Calculated properties

low-density non-crystalline InGaZnO<sub>4</sub> (mass density 5.53 g/cm³), O atom (bonded to 1 In and 2 Ga; 2.86 Å from the defect) at an O vacancy holding one H (charge -1; as H on metal; the missing O was bonded to 3 In and 1 Ga; nearest metals Zn at 1.4 Å, In at 1.8 Å, In at 2.3 Å, Ga at 3.0 Å and Ga at 3.5 Å) | r2SCAN (remark: not checked against measurements; a learned potential made the glass; metals trap two of the electrons, and in HSE06 such forms are almost never as stable as charge +1; includes a lasting rearrangement of the glass; without the cell's charged background, about 0.2 eV higher per unit of positive charge; with the core hole its sign may differ) | initial-state O 1s binding energy relative to the average for oxygen in the defect-free film: 0.87 eV | ΔE<sub>B</sub>(O 1s, initial state) with respect to the same site in the defect-free cell: 0.28 eV